Simulation summary

1. BaYPd2Al4 in Amm2: HSE06 hybrid DFT formation energy -0.71 eV per atom
2. Ag1 Eu2 Mg1 in Amm2: DFT (PBEsol) formation energy -0.15 eV per atom